Q: What does r2SCAN give for In3Sc2LaN6 (space group No. 156) (remark: doubtful)?
A: The m_h* (harmonic average over directions) is 0.505 m0.

Q: What does AM05+SOC give for ScFrTe2 (space group No. 194)?
A: The m_h* (harmonic average over directions) is 0.291 m0.

Q: What does PBEsol give for KRb2Cu3P2 (space group R-3m)?
A: The m_h* (harmonic average over directions) is 1.099 m0, the G_VRH is 9.23 GPa, the Hill-averaged Young's modulus is 24.86 GPa, the elastic stiffness c11 is 42.99 GPa and the elastic stiffness c12 is 12.63 GPa.

Task: estimate the WC result for InCu2TlCl6 (space group No. 148) (remark: doubtful).
Answer: m_h* (harmonic average over directions) 4.737 m0

Task: estimate the r²SCAN+SOC result for Li3YAs2 (space group P-3m1).
Answer: m_h* (harmonic average over directions) 0.275 m0

Task: estimate the r2SCAN result for MgPb3S2Se2 (space group Pmm2).
Answer: m_h* (harmonic average over directions) 0.129 m0

Task: estimate the PBEsol result for V2ScLuO8 (space group No. 119).
Answer: m_h* (harmonic average over directions) 5.252 m0, G_VRH 53.19 GPa, Hill-averaged Young's modulus 142.9 GPa, maximum phonon frequency at Γ (simulation cell) 924.4 1/cm, excess enthalpy over a mechanical mixture of I41/amd ScVO4 and I41/amd LuVO4 7.329 meV/atom and Poisson's ratio (Voigt–Reuss–Hill average) 0.344

Task: estimate the mBEEF result for LuLiSTe (space group No. 156).
Answer: m_h* (harmonic average over directions) 0.375 m0

Task: estimate the LAK result for ordered Cs0.5Rb0.5SrP (space group No. 99).
Answer: m_h* (harmonic average over directions) 0.863 m0

Q: What does SCAN+rVV10 give for InCa2O3Cl (space group No. 129)?
A: The m_h* (harmonic average over directions) is 0.845 m0.

Task: estimate the PBEsol result for AlNaS2 (space group No. 164) (remark: doubtful).
Answer: m_h* (harmonic average over directions) 0.736 m0

Q: What does HSE06 give for SnMnSr2O6 (space group No. 87) (remark: doubtful)?
A: The m_h* (harmonic average over directions) is 1.480 m0.